Within GGA-PBEsol, a 5-atom Re cluster on single-layer hexagonal BN (minimum-energy configuration found, non-reacted with the surface) (remark: the same calculation in r2SCAN+rVV10 missed its lab check) is found to have an E_b = [n E_adatom/slab − E_cluster/slab − (n − 1) E_slab]/n of 4.59 eV, an E_(N−1) + E_1 − E_N (adsorbed clusters and isolated adatom) of 6.63 eV, an energy per atom relative to the bulk metal of 4.10 eV, a cluster binding energy per atom with respect to atoms in vacuum (> 0 if bound) of 4.69 eV and a ΔE of fission into supported clusters of size 3 and 2 of 6.88 eV. Within ωB97M-V//ωB97X-D3(BJ) (ωB97X-V for some structures), the post-reaction complex of the gas-phase protolysis Co(CH2CHCH2)(CO)3 + (CH3)3CNH2 → Co((CH3)3CNH)(CO)3 + CH3CHCH2 (singlet spin state) (remark: not checked against measurements) is found to have a ΔH_298 with respect to the isolated reactants of 58.0 kJ mol⁻¹. Within rev-vdW-DF2, the band of the antisymmetric N-C stretch of CH3 bonded to N (mixed with the rock of CH3 bonded to N; the lower in wavenumber of 2 such; one mode per cell) at the reacting site after the step SiMe3(NMe2) → SiMe3* + NMe2* on clean Cu(111) surface (0.9 nm² surface cell) (remark: not checked against measurements; the product may have lower forms) is found to have a surface-normal component of the infrared intensity per cell of 0.0 km/mol. A defect pair of a F atom occupying an O lattice site and a Ti atom occupying a Ga lattice site in beta-Ga2O3 (charge +1, spin 1/2, on the O site with 3 Ga at a mean 1.91 Å and the Ga site with 6 O at a mean 2.00 Å, about C1 symmetry, nucleus: Ga with 4 O at 1.83 to 1.86 Å, 3.34 Å from the atom with the most spin) was studied in HSE (remark: the sign means little, as η is near 1), where its ⁶⁹Ga nuclear quadrupole coupling eQV_zz/h equals 15.8 MHz and its EFG asymmetry parameter η equals 0.96. Within DLPNO-CCSD(T)/CBS//B3LYP-D4 plus ωB97M-V/SMD solvation, the reaction HF + SiF3(SiH2F) → SiH3F + SiF4 in aqueous solution (1 M undissociated species in pure water, implicit solvent only) (remark: checked against only a few measurements; the continuum hydrates HF too weakly) is found to have a Gibbs free energy change for the reaction at 25 °C of -150.8 kJ mol⁻¹. Within HSE06 ΔSCF on r²SCAN geometries, a defect pair of a F atom occupying an O lattice site and a missing O atom in zircon-type HfSiO4 (charge +3, atom: Hf with 7 O at 2.08 to 2.28 Å and 1 F at 2.20 Å, 2.2 Å from the defect) (remark: such values missed their lab check, which had only other elements; the frozen core may make Hf's shifts 10 to 20% too large) is found to have a change in hafnium 4f binding energy from its perfect-crystal value of 0.91 eV. Within PBEsol on rescaled r²SCAN geometries, the Cl interstitial in tetragonal TiAlN2 (I4_1/amd) (Cl on the N site with the host atom pushed off it, p(Cl2) = 1 bar, assuming no compound formation) (remark: not checked against measurements; the small cell strains the interstitial, raising its energy) is found to have a base-10 logarithm of the solid solubility of chlorine at 100 °C in atoms per matrix atom of -100.3, a base-10 logarithm of the solid solubility of chlorine at 400 °C in atoms per matrix atom of -57.6 and a base-10 logarithm of the solid solubility of chlorine at 800 °C in atoms per matrix atom of -37.8. An O atom (bonded to 1 Ga at 1.93 Å, 1 Zn at 2.07 Å and 2 In at 2.14 to 2.31 Å; 3.2 Å from the defect's centre; 3.2 Å into the amorphous InGaZnO4 from the interface) at an O vacancy with added Cl (charge +1; 6.4 Å into the amorphous InGaZnO4 from the interface) in a stack of simulation model 2 of a non-crystalline SiO2 layer over non-crystalline InGaZnO4 was studied in HSE06 ΔSCF (remark: atoms' shifts narrowly missed their lab check; one small model of the interface; includes a wider rearrangement of the stack), where its ΔBE (O 1s, same atom, with defect minus without) equals 1.19 eV. Within LC-ωPBE-D3(BJ)/SMD//B3LYP-D4, aqueous Y-O scission with F⁻ as the etching species (YCl2(H2O)-OY(OH)2(H2O) cluster for Y2O3) (3 added explicit waters, c(etchant) = 1 mol/L, via initial addition of the new group to the metal) (remark: this method missed its lab check; the metal has fewer neighbors than in many solids, so may react far more easily than its film; the metal may hold too few waters; ωB97M-V's barriers on metals are below measured ones; forms with a further bridge, which can be much lower, were left out) is found to have a log₁₀(k_TST/s⁻¹) per bond (25 °C, [etchant] = 1 M) of 3.9. Within r²SCAN+rVV10, the non-polar Pbcn phase of HfO2 with 6.25% of the cations replaced by Si and 6.25% by Ce (fully relaxed, single Hf28Si2Ce2O64 SQS) is found to have a volume per cation of 35.47 Å^3. Within HISS, an O vacancy with added 2 F near the interface of SiO2 on Si(001) (model 2) (a-SiO2 side of interface 1, d = 5.2 Å) (remark: one site in one model; not checked against measurements) is found to have a defect passivation energy with chemical potentials set by F2 molecules (Fermi energy at Si midgap, negative if exothermic) of -10.37 eV and a passivation reaction energy (negative if exothermic) from 2 HF, releasing H2 (Fermi level at mid-gap of Si) of -4.29 eV. Within r²SCAN, Li migration by the interstitial mechanism in Ti2AlN (P63/mmc) (remark: a structure wasn't relaxed in its final electronic state) is found to have a μ(Li) at the transition state of 0 μB, a V_rel (saddle point) of 10.3 Å^3, a shortest Li-Al interatomic distance at the saddle point of 2.11 Å and a shortest Li-Ti interatomic distance at the saddle point of 2.51 Å. Within BEEF-vdW on rev-vdW-DF2 geometries, an ordered monolayer of the carboxylic acid C12H22O2 (R-COOH → RCOO* + ½ H2, R = undec-10-enyl) on bare Ag(111) (4.63 molecules per nm², 1 per cell) (remark: this kind of calculation missed its lab check; such changes were mostly too negative) is found to have a work function change upon coating of 0.09 eV. Within rev-vdW-DF2, Ru(EtCp)(dmpd) adsorbed on Ru(0001) precovered with 7.5 CO per nm² (1.59 nm² cell, dmpd: 2,4-dimethylpentadienyl) is found to have a shortest adsorbate-to-substrate C–Ru bond distance of 2.22 Å, a shortest adsorbate-to-substrate H–Ru bond distance of 1.98 Å, a longest ruthenium-carbon bond length in the adsorbate of 2.33 Å and a largest C-C bond length inside the adsorbate of 1.53 Å. Within r²SCAN on HSE06 geometries, an Ag atom occupying a Si lattice site in 4H-SiC (P6_3mc) (4H polytype, charge 0, spin 3/2, on the hexagonal site of Si, about C3v symmetry, nucleus: C with 4 Si at 1.88 Å, 4.77 Å from the atom with the most spin, mean of 6 alike) is found to have a local spin population from Voronoi analysis of 0.034 electrons. An In atom (neighbours O at 2.07, 2.15, 2.18, 2.20, 2.27 and 2.28 Å; nearest metal Ga at 3.20 Å; 6.24 Å from the defect) at an O vacancy holding one H (charge 0; as H on metal; the missing O was bonded to 3 In and 1 Ga; nearest metals Ga at 2.1 Å, In at 2.5 Å, In at 2.7 Å, In at 3.2 Å and In at 3.2 Å) in indium gallium oxide (amorphous, 1 In per 1 Ga) was studied in HSE06 on r²SCAN geometries (remark: not checked against measurements; a learned potential made the glass; this method's Ga and In couplings were 30 to 70% too small in two measured radicals; the isotropic part lacks core polarization; this form is never the stable one in HSE06), where its a_iso(¹¹⁵In) equals 96.0 MHz, its smallest-magnitude principal value of the ¹¹⁵In hyperfine tensor equals 94.0 MHz, its principal value of A(¹¹⁵In) with the second-largest magnitude equals 94.0 MHz and its ¹¹⁵In hyperfine coupling tensor principal component (largest in magnitude) equals 98.0 MHz.